Calculated properties

Within Boltzmann equation in r2SCAN, Mn3PdS6 [C2/m, no. 12] (temperature: 300) is found to have a mean relative phonon linewidth at 300 K (r2SCAN) of 5.1 % and a wave-like tunneling fraction of the lattice thermal conductivity at 300 K calculated with r2SCAN of 14.21 %. Within Boltzmann equation in r2SCAN, sodalite-type Ca4Al6O13 is found to have a mean relative phonon linewidth at 300 K (r2SCAN) of 1.4 %. Within Boltzmann equation in r2SCAN, rutile TiO2 [P42/mnm, no. 136] is found to have a mean relative phonon linewidth at 300 K (r2SCAN) of 19.4 %. Within Boltzmann equation in r2SCAN, CsTbZnO3 [Cmcm, no. 63] is found to have a mean relative phonon linewidth at 300 K (r2SCAN) of 9.6 %. LuCd4O(BO3)3 [Cm, no. 8] was studied in Boltzmann equation in r2SCAN, where its mean relative phonon linewidth at 300 K (r2SCAN) equals 11.5 %. Within Boltzmann equation in r2SCAN, Ag2NiF6 [P21/c, no. 14] (temperature: 300) is found to have a mean relative phonon linewidth at 300 K (r2SCAN) of 5.6 % and a relative coherence contribution to the lattice thermal conductivity at 300 K (BTE, r2SCAN) of 29.52 %. Sc3CrO6 [R-3, no. 148] (temperature: 300) was studied in Boltzmann equation in r2SCAN, where its mean relative phonon linewidth at 300 K (r2SCAN) equals 0.9 % and its relative coherence contribution to the lattice thermal conductivity at 300 K (BTE, r2SCAN) equals 3.71 %. Within Boltzmann equation in r2SCAN, Ag2S [Cmcm, no. 63] is found to have a mean relative phonon linewidth at 300 K (r2SCAN) of 48.3 %.